Calculated properties

Compound	Space group	System	Method	Remark	Result	observed
Y adatom defect in free-standing monolayer WS$_{2}$ (2H phase)	-	-	r2SCAN+rVV10+SOC	the same atoms are lower as another defect; such values missed their lab check	charge-state transition level (+1/0) referenced to the VBM 1.06 eV; charge-state transition level (+1/0) under the CBM 0.65 eV; (+1/0) transition level referenced to vacuum -4.66 eV; charge-state transition level (0/-1) referenced to the VBM 2.17 eV; charge-state transition level (0/-1) under the CBM -0.46 eV; (0/-1) transition level referenced to vacuum -3.55 eV	-
monoclinic hafnium oxide	-	defect pair of substitutional nitrogen on the oxygen site and interstitial hydrogen, O site surrounded by 3 Hf atoms averaging 2.08 Å away, m$_{tot}$(q = +2) = 0 μB, m$_{tot}$(q = +1) = 1 μB	r2SCAN	one charge is never the lowest (negative U); this method missed its lab check	charge-state transition level (+2/+1) referenced to the VBM 0.98 eV; charge-state transition level (+2/+1) under the CBM 3.61 eV	-
substitutional N at the O site in amorphous InGaZnO$_{4}$ quenched at 270 K/ps	-	O site with initial bond lengths O–Ga = 1.87 and 1.92 Å, O–In = 2.18 Å, O–Zn = 2.22 Å	r2SCAN	a learned potential made the glass; not checked against measurements, and a related check on crystals missed; one site in one model; may include the glass's own relaxation	charge-state transition level (+1/-1) referenced to the VBM 0.43 eV	-
α-alumina	R$\bar{3}$c	interstitial cobalt, M$_{tot}$ = 2 μ_B at q = +1, M$_{tot}$ = 1 μ_B at q = 0	r2SCAN	one charge is never the lowest (negative U); this method missed its lab check	charge-state transition level (+1/0) referenced to the VBM 6.52 eV; charge-state transition level (+1/0) under the CBM 0.63 eV	-
B-Nb2O5	C2/c	C on O's site, on the 8f site with 2 Nb neighbours at a mean 1.94 Å	DD-RSH-CAM	a charge may not be stable	charge-state transition level (+4/+1) referenced to the VBM 3.95 eV; charge-state transition level (+4/+1) under the CBM 1.02 eV	-
gallium arsenide	-	substitutional nickel on the gallium site, M$_{tot}$ = 2 μ_B at q = -1, M$_{tot}$ = 1 μ_B at q = -2	r2SCAN	one charge would lose its carrier to a band; this method missed its lab check	charge-state transition level (-1/-2) referenced to the VBM 1.07 eV; charge-state transition level (-1/-2) under the CBM -0.11 eV	GaAs (F-43m): defect level above the valence band = 0.35 eV (single crystal, for Ni, acceptor, Ni3+/Ni2+, Ga site, Hall effect vs temperature), defect level below the conduction band = 0.4 eV (for Ni, double acceptor, Ni+/Ni2+ level, Ga site, Hall effect and photoionization)
rutile (titanium dioxide)	-	substitutional lead on the titanium site	r2SCAN with HSE06 band edges	spin-orbit coupling matters here, and is left out; the host's gap is unsure; the carriers probably lie mostly on the host's atoms	charge-state transition level (0/-2) referenced to the VBM 2.59 eV; charge-state transition level (0/-2) under the CBM 0.79 eV	-
wurtzite GaN	P63mc	interstitial Ir, in its lowest form at each charge	DD-r2SCAN	not checked against measurements	charge-state transition level (+1/0) referenced to the VBM 2.45 eV; linear pressure coefficient of ε(+1/0) − E$_{VBM}$ 5 meV/GPa; rate of change with pressure of E$_{C}$ − E$_{T}$ for the (+1/0) level 33 meV/GPa	-
rhombohedral molybdenum disulfide	-	interstitial chromium	DD-RSH-CAM	a lower state may be missing; a less sure level; may be too deep; less sure for a partly filled d or f shell; this method missed its lab check	charge-state transition level (+1/0) referenced to the VBM 1.25 eV; charge-state transition level (+1/0) under the CBM 0.13 eV	-
germanium	-	substitutional bromine impurity	r2SCAN with HSE06 band edges	an unsure finite-size correction; spin-orbit coupling matters here, and is left out; a charge may not be stable; this method missed its lab check	charge-state transition level (+2/+1) referenced to the VBM 0.03 eV; charge-state transition level (+2/+1) under the CBM 0.73 eV	-
β-silicon nitride	-	substitutional sulfur on the nitrogen site, at the N site with 3 Si neighbors (average distance 1.74 Å), spin moment 1 μB in the -2 charge state and 0 μB in the -3 charge state, with the -2 charge state in a metastable structure	r2SCAN	it has rearranged away from the named sites; one charge is never the lowest (negative U); this method missed its lab check	charge-state transition level (-2/-3) referenced to the VBM 3.57 eV; charge-state transition level (-2/-3) under the CBM 1.42 eV	-
extra copper atom in a borosilicate glass with four B to 15 Si atoms	-	mean of per-cell minimum-energy sites	r2SCAN+rVV10 on r2SCAN geometries	not checked against measurements; the glass is a bond-switching model	charge-state transition level (+2/+1) referenced to the VBM 0.04 eV; charge-state transition level (+1/-1) referenced to the VBM 4.54 eV	-
normal spinel magnesium aluminate	-	substitutional lithium on the magnesium site	HSE06	a lower state may be missing; the host's gap may be too narrow; not checked against measurements	charge-state transition level (0/-1) referenced to the VBM 0.95 eV; charge-state transition level (0/-1) under the CBM 6.23 eV	-
zincblende silicon carbide	-	substitutional beryllium on the silicon site	r2SCAN with HSE06 band edges	-	charge-state transition level (-1/-2) referenced to the VBM 1.43 eV; charge-state transition level (-1/-2) under the CBM 0.80 eV	SiC (6H, P63mc): defect level above the valence band = 600 meV, or 0.6 eV (for Be, 300 to 1000 K, acceptor, second of two levels, Hall data); SiC (phase not stated): defect level above the valence band = 0.42 eV (for Be, Hall mobility, acceptor, one of two levels of double acceptor, simplified analysis, Hall measurements)
monoclinic zirconia	P2$_{1}$/c	substitutional nitrogen on the oxygen site, Wyckoff 4e, neighbour shell 3 × Zr + 1 × O, d$_{avg}$ = 2.21 Å	G₀W₀@r2SCAN + r2SCAN relaxation energies	an unsure finite-size correction; the carriers may be the host's own; a charge may not be stable; the host's gap may be too narrow; not converged with the cell's size; not checked against measurements	charge-state transition level (+5/+4) referenced to the VBM 0.36 eV	-
Au substituting for Se in free-standing monolayer 2H-MoSe$_{2}$	-	-	r2SCAN+rVV10	such values missed their lab check	charge-state transition level (+1/0) referenced to the VBM 0.54 eV; charge-state transition level (+1/0) under the CBM 1.03 eV; (+1/0) transition level referenced to vacuum -5.04 eV; charge-state transition level (0/-1) referenced to the VBM 1.36 eV; charge-state transition level (0/-1) under the CBM 0.21 eV; (0/-1) transition level referenced to vacuum -4.22 eV	-